## Pt2S2SeTe (C2/m, no. 12), under uniaxial strain of +1% in the [010] direction, other dimensions fixed
r²SCAN+D3(BJ) results
mean distance to the nearest neighbour: 2.452 Å
shortest distance from Te to its first shell of neighbours: 2.628 Å
longest distance from Te to its first shell of neighbours: 2.682 Å

## InAlO3 (I4/mcm, no. 140), at the lattice parameters of LaAlO3
DFT (PBEsol) results
mean distance to the nearest neighbour: 2.008 Å
mean distance from the In site to its 12 nearest neighbours: 2.692 Å

## La3TiAl2O9 (P4/mmm, no. 123), under uniaxial strain of +2% in the [110] direction, other dimensions fixed
DFT (PBE) results
mean distance to the nearest neighbour: 2.082 Å
shortest distance from La to its first shell of neighbours: 2.717 Å
longest distance from La to its first shell of neighbours: 2.802 Å

## YScAl2N4 (Pmm2, no. 25), -2.25% biaxial strain parallel to (100), zero out-of-plane strain
DFT (PBE) results
mean distance to the nearest neighbour: 2.091 Å
shortest distance from Al to its first shell of neighbours: 2.016 Å
longest distance from Al to its first shell of neighbours: 2.251 Å